Calculated properties

crystal, system, functional, remark, free energy difference at 25 °C between the two points that fix the ωB97M-V barrier (upper minus lower) [kJ mol⁻¹]
cleavage of the Si–Si bond in the Si cluster model SiF3-SiH3 by aqueous F⁻, "extra explicit waters: 3, etchant: 1 M, mechanism: associative", B3LYP-D4/C-PCM, this method missed its lab check, 94.7
aqueous cleavage of the Ge-O bond of Ge(OH)3-OSi(OH)3 (a cluster model of SiGe's oxide) by H2O2 (keeping its O-O bond), "extra explicit waters: 3, etchant: 1 M, mechanism: associative", B3LYP-D4/C-PCM, this method missed its lab check, 43.3
wet-chemical oxidation of SiGe by aqueous H2O2 as modeled at the Ge-Ge bond of the GeH(GeH3)(SiH3)-GeH3 cluster, "+3 explicit H2O, 1 M etchant, 1-step oxidation", B3LYP-D4/C-PCM, "this method missed its lab check; B3LYP-D4 and ωB97M-V disagree, so the saddle may be misplaced; ωB97M-V's barriers for Ge and SiGe are far above those from measured etch rates", 147.2
aqueous-phase oxidation by H2O2 of the Si-H bond in silicon modeled as a Si(SiH3)2(OH)-H cluster, "1 M etchant, +3 explicit H2O, multi-step oxidation", B3LYP-D4/C-PCM, this method missed its lab check, 110.6
aqueous cleavage of the Ge-F bond of Ge(OH)3-F by H2O2 (keeping its O-O bond), "extra explicit waters: 3, etchant: 1 M, mechanism: associative", B3LYP-D4/C-PCM, this method missed its lab check, 42.6
acid hydrolysis of the Si–C bond in SiF3-CH2SiH3 (a cluster model of SiC or SiCO) by H3O⁺ in aqueous solution, "extra explicit waters: 3, etchant: 1 M, mechanism: associative", B3LYP-D4/C-PCM, "this method missed its lab check; probably too high, as the hydronium must stay beside the bond", 191.7
Ge-H oxidation step for SiGe in aqueous PAA (peracetic acid) modeled with the GeH(SiH3)F-H cluster, "1 M etchant, +3 explicit H2O, multi-step oxidation", B3LYP-D4/C-PCM, "this method missed its lab check; B3LYP-D4 and ωB97M-V disagree, so the saddle may be misplaced; ωB97M-V's barriers for Ge and SiGe are far above those from measured etch rates", 87.5
acid hydrolysis of the Sn–O bond in the SnO2 cluster model Sn(OH)3-OSn(OH)3 by aqueous H3O⁺, "no further explicit waters, etchant at 1 mol/L, hydrolysis", B3LYP-D4/C-PCM, "this method missed its lab check; the metal has fewer neighbors than in many solids, so may react far more easily than its film; the metal may hold too few waters; with so few waters the separated reactants lie too high, so the etchant seems too reactive; ωB97M-V's barriers on metals are below measured ones; forms with a further bridge, which can be much lower, were left out", 42.6
aqueous cleavage of the Si-O bond of SiF2-O in the ring SiF2O(SiH2O)4 (a cluster model of SiO2) by OH⁻, "extra explicit waters: 3, etchant: 1 M, mechanism: associative", B3LYP-D4/C-PCM, this method missed its lab check, 50.0
wet chemical oxidation of the Si-Si bond in silicon (cluster model SiH2(OH)-SiH2SiH3) by aqueous HO2⁻, "1 M etchant, +3 explicit H2O, multi-step oxidation", B3LYP-D4/C-PCM, this method missed its lab check, 35.2
HF-mediated Si–N bond breaking with H3O⁺ participation in the Si(NH2)3-NH2 cluster model of SiN_x in aqueous media, "associative reaction path, 1 M etchant as a preformed complex, 3 added explicit waters", B3LYP-D4/C-PCM, this method missed its lab check; ωB97M-V's Si-N barriers are far below those from measured etch rates, 45.1
Ge–H bond cleavage by H2O in the Ge(SiH3)2(OH)–H cluster model of SiGe in aqueous solution, "3 additional explicit water molecules, pure water, direct pathway without an adduct", B3LYP-D4/C-PCM, this method missed its lab check; ωB97M-V's barriers for Ge and SiGe are far above those from measured etch rates, 159.0
aqueous-phase Ge-Ge bond-breaking reaction of HF with GeH(GeH3)(SiH3)-GeH3 (a model compound for SiGe), "3 additional explicit water molecules, 1 M etchant, direct pathway without adduct formation", B3LYP-D4/C-PCM, this method missed its lab check; ωB97M-V's barriers for Ge and SiGe are far above those from measured etch rates, 172.9
breaking of the Ge-H bond by aqueous HF2⁻ in germanium modeled as the cluster GeH(GeH3)2-H, "3 additional explicit water molecules, 1 M etchant, direct pathway without adduct formation", B3LYP-D4/C-PCM, this method missed its lab check; ωB97M-V's barriers for Ge and SiGe are far above those from measured etch rates, 137.6
aqueous cleavage of the Si-F bond of Si(OSiH3)2(OH)-F (a cluster model of fluorinated SiO2) by water, associative reaction in pure water with 3 more waters included explicitly, B3LYP-D4/C-PCM, this method missed its lab check, 68.0
Si–Ge bond cleavage in Si(GeH3)(OH)2-GeH3 (a cluster model of SiGe) by aqueous F⁻ in the presence of NH4⁺, "associative reaction path, 1 M etchant as a preformed complex, 3 added explicit waters", B3LYP-D4/C-PCM, this method missed its lab check; ωB97M-V's barriers for Ge and SiGe are far above those from measured etch rates, 49.6